Computed values

r²SCAN predicts that YCuS2 (space group No. 166) has a conduction-band effective mass of 0.70 m_0.